Computed values

Al2PAs (P3m1, No. 156), (0001)-plane biaxial strain: +1% / LDA / lowest optical phonon frequency at Γ (imaginary shown as negative) 49.72 cm^-1 / average ε∞ 8.920 / long-wavelength index of refraction (isotropic average) 2.987 / extraordinary minus ordinary refractive index -0.020